DFT results

We ran r2SCAN+D4 on GaSbSe [#156] and found that its bulk elastic modulus is 43 GPa.